DFT results

formula; symmetry; functional; remark; theoretical band gap [eV]; experimental value
Cu2GaAlSe4; I-4; DD-r2SCANH; -; 1.82; CuAl0.5Ga0.5Se2 (alloy): band gap 2.21 eV (single crystal, 10 K, from A exciton series, wavelength-modulated reflectivity)
Tl2CuSbS4; I-42m; HSE06; doubtful; 0.60; -
Rb2AuBr (rubidium gold bromide); P4/mmm; r2SCAN; -; 1.91; -
Ru2NiGa3; P4/mmm; OFR2; -; 0.00; -